At the r2SCAN+U ΔSCF, scaled to measurement level, SrZnSiS$_{4}$ (Ama2) shows an estimated E$_{abs}$ (Ce³⁺, lowest 4f→5d) of 3.12 eV.
At the r2SCAN+U ΔSCF, scaled to measurement level, LaTeI (Pmmn) shows an estimated E$_{abs}$ (Ce³⁺, lowest 4f→5d) of 2.70 eV.
At the r2SCAN+U ΔSCF, scaled to measurement level, NaBa4Al2B8O18Cl3 (P42nm) shows an estimated E$_{abs}$ (Ce³⁺, lowest 4f→5d) of 3.99 eV.
According to r2SCAN+U ΔSCF, scaled to measurement, LuYO3 (P3m1) has an estimated E$_{abs}$ (Ce³⁺, lowest 4f→5d) of 2.90 eV.
At the r2SCAN+U ΔSCF, scaled to measurement level, Ba$_{2}$SrTeO$_{6}$ (C2/m) shows an estimated E$_{abs}$ (Ce³⁺, lowest 4f→5d) of 3.29 eV.
At the r2SCAN+U ΔSCF, scaled to measurement level, LiSrMgGaS$_{4}$ (I$\bar{4}$) shows an estimated E$_{abs}$ (Ce³⁺, lowest 4f→5d) of 3.17 eV.
At the r2SCAN+U ΔSCF, scaled to measurement level, Cs$_{2}$CaF$_{4}$ (I4/mmm) shows an estimated E$_{abs}$ (Ce³⁺, lowest 4f→5d) of 3.98 eV.
At the r2SCAN+U ΔSCF, scaled to measurement level, Sr$_{2}$AlO$_{3}$Br (P4/nmm) shows an estimated E$_{abs}$ (Ce³⁺, lowest 4f→5d) of 3.35 eV.